* PtNiCo$_{2}$ (space group P4mm, #99): PET-OMat-S (machine-learned potential) formation energy per atom 0.03 eV per atom
* Li$_{2}$TaNbO$_{6}$ (space group R$\bar{3}$, #148), ε_[0001] = +4.5%, uniaxial: HSE06@PBE theoretical lowest direct band-gap energy E$_{dir}$ 4.688 eV
* Cr$_{3}$MoN$_{2}$ (space group Imm2, #44): DFT-LDA formation energy per atom -0.59 eV per atom
* CdZnTiSe$_{4}$ (space group I$\bar{4}$, #82): revPBE (remark: doubtful: it includes the strain energy of another functional's geometry) formation energy per atom -0.70 eV per atom